| Crystal | Method | Work of separation [J/m²] | Shortest distance across [Å] | Interface dipole [eV] |
|---|---|---|---|---|
| I-42d CaGeN2 (100)/R3m GeTe (11-20) interface | r2SCAN+rVV10 | 1.31 | 1.89 | -1.81 |